DFT (r2SCAN) gives CaZn2(OH)6·2H2O (P21/c) (remark: without LO-TO splitting) a highest zone-center phonon of 3784 cm-1. r2SCAN+rVV10 gives monoclinic Se5 Sr6 Te1 (C2/m) (at 600 K) a lattice thermal conductivity (a) of 3.6 W/(m K), a lattice thermal conductivity (b) of 3.3 W/(m K) and a lattice thermal conductivity (c) of 3.6 W/(m K).